DFT results

At the r²SCAN+SOC level, monoclinic Cr2Co3Ir3 (Pm) shows a magnetocrystalline anisotropy coefficient of 2.32 MJ/m³ and a magnetic anisotropy ΔE of 0.30 meV per magnetic atom.

According to r²SCAN+SOC, V2CoPd (P4/mmm) has a magnetocrystalline anisotropy coefficient of 0.079 MJ/m³ and a magnetic anisotropy ΔE of 0.0085 meV per magnetic atom.

According to r²SCAN+SOC, Hf2Mn2Al (P4/mbm) has a magnetocrystalline anisotropy coefficient of 2.17 MJ/m³, a magnetic anisotropy ΔE of 0.59 meV per magnetic atom, a μ₀H_K of 7.8 T, a dimensionless magnetic hardness (κ) of 2.35 and an upper limit of the energy product of 99 kJ/m³.

At the r²SCAN+SOC level, tetragonal MgVPt2 (P4/mmm) shows a magnetocrystalline anisotropy coefficient of 1.06 MJ/m³ and a magnetic anisotropy ΔE of 0.40 meV per magnetic atom.

At the r²SCAN+SOC level, cubic CrPdAu2 (Fm-3m) shows a magnetocrystalline anisotropy coefficient of 3.72 MJ/m³ and a magnetic anisotropy ΔE of 1.5 meV per magnetic atom.

According to r²SCAN+SOC, tetragonal Sc2CoIn (P4/mmm) has a magnetocrystalline anisotropy coefficient of -0.13 MJ/m³ and a magnetic anisotropy ΔE of -0.062 meV per magnetic atom.

At the r²SCAN+SOC level, monoclinic CaTi2S4 (C2/m) shows a magnetocrystalline anisotropy coefficient of 0.024 MJ/m³ and a magnetic anisotropy ΔE of 0.011 meV per magnetic atom.

At the r²SCAN+SOC level, orthorhombic Mn2Rh3Si (Cmmm) shows a magnetocrystalline anisotropy coefficient of 0.22 MJ/m³, a magnetic anisotropy ΔE of 0.055 meV per magnetic atom and a μ₀H_K of 0.41 T.

At the r²SCAN+SOC level, Sr8Fe2Ru2O13 (C2/m) shows a magnetocrystalline anisotropy coefficient of 0.62 MJ/m³ and a magnetic anisotropy ΔE of 0.36 meV per magnetic atom.

At the r²SCAN+SOC level, tetragonal Mn2MoGe (I4/mmm) shows a magnetocrystalline anisotropy coefficient of -0.22 MJ/m³ and a magnetic anisotropy ΔE of -0.039 meV per magnetic atom.

According to r²SCAN+SOC, orthorhombic Y2Co3 (Immm) has a magnetocrystalline anisotropy coefficient of 0.50 MJ/m³ and a magnetic anisotropy ΔE of 0.092 meV per magnetic atom.

At the r²SCAN+SOC level, orthorhombic AlCrS3 (Cmc2_1) shows a magnetocrystalline anisotropy coefficient of 0.025 MJ/m³ and a magnetic anisotropy ΔE of 0.015 meV per magnetic atom.